hcp-Ru STGB (10-13)[1-210] with Ge solute, solute at the most compressed Ru site of the GB, 1 atom per 0.67 nm²; r2SCAN (remark: this method missed its lab check); energy change on moving the solute from a substitutional site in bulk Ru to the segregation site -0.34 eV